DFT results

Calculations on the second transition state in the aqueous cleavage of the Si-H bond of Si(OSiH3)2(SiH3)-H (a cluster model of silicon's native oxide) by F⁻ with NH4⁺ (3 further explicit waters, etchant at 1 mol/L, its parts already together, associative path; at this point: Si-N forms, Si-H breaks and H transfer) with B3LYP-D4/C-PCM yield a d(Si–H) for the bond to the leaving group of 2.037 Å and a magnitude of the imaginary vibrational frequency of 1044 cm-1.
Calculations on the second transition state in the aqueous oxidation of the Si-H bond of Si(SiH3)2F-H (a cluster model of silicon) by ClO⁻ (3 further explicit waters, etchant at 1 mol/L, multistep oxidation; at this point: H-O forms, Si-H breaks and O-Cl breaks) with B3LYP-D4/C-PCM yield a d(Si–H) for the bond to the leaving group of 1.602 Å and a magnitude of the imaginary vibrational frequency of 431 cm-1.
With B3LYP-D4/C-PCM, we obtain for the second transition state in the aqueous oxidation of the Si-H bond of SiF3-H by peracetic acid with HF (3 further explicit waters, etchant at 1 mol/L, its parts already together, multistep oxidation; at this point: Si-F forms and H transfer) a d(Si–H) for the bond to the leaving group of 1.483 Å, a magnitude of the imaginary vibrational frequency of 227 cm-1, a Si-F distance (forming bond) of 2.091 Å and an angle between the incoming and leaving groups at the reaction center of 82 °.
With ωB97X-D3(BJ), we obtain for the gas-phase protolysis SiH(N(CH3)2)(OH)2 + H2O → Si(N(CH3)2)(OH)3 + H2 a reacting Si-H bond length in reactant 1 of 1.48 Å, a MBO(Si–H) for the reacting bond in the first reactant of 0.94, a Si Hirshfeld charge (first reactant) of 0.47 e, an internuclear distance of the reacting H–O bond in the second reactant of 0.96 Å and a H–O Mayer bond order in the second reactant (reacting bond) of 1.00.
With ωB97X-D3(BJ), we obtain for the transition state of the gas-phase protolysis SiHCl3 + CH3CH2OH → SiCl3OCH2CH3 + H2 (singlet path) a breaking Si–H bond length of 1.69 Å, a Si-H Mayer bond order (breaking bond) of 0.57, a breaking H–O bond length of 1.15 Å, a H-O Mayer bond order (breaking bond) of 0.46, a Si-O distance (forming bond) of 1.77 Å and a MBO(Si···O) for the bond being formed of 0.82.
With B3LYP-D4/C-PCM, we obtain for the third transition state in the aqueous cleavage of the Si-H bond of Si(SiH3)2(OH)-H (a cluster model of silicon) by OH⁻ (3 further explicit waters, etchant at 1 mol/L, associative path; at this point: H transfer) a d(Si–H) for the bond to the leaving group of 3.419 Å and a magnitude of the imaginary vibrational frequency of 1006 cm-1.
With B3LYP-D4/C-PCM, we obtain for the first transition state in the aqueous oxidation of the Si-H bond of SiH(GeH3)(OH)-H (a cluster model of SiGe) by HO2⁻ (3 further explicit waters, etchant at 1 mol/L, multistep oxidation; at this point: Si-O forms) a d(Si–H) for the bond to the leaving group of 1.505 Å, a magnitude of the imaginary vibrational frequency of 83 cm-1, a Si-O distance (forming bond) of 2.409 Å and an angle between the incoming and leaving groups at the reaction center of 176 °.
Calculations on the intermediate in the aqueous cleavage of the Si-H bond of Si(OH)-H on an edge of a ten-atom cage cut from silicon and capped with H, as on a (100) face (a cluster model of silicon) by NH2O⁻ (3 further explicit waters, etchant at 1 mol/L, associative path; at this point: adduct) with B3LYP-D4/C-PCM yield a d(Si–H) for the bond to the leaving group of 1.501 Å.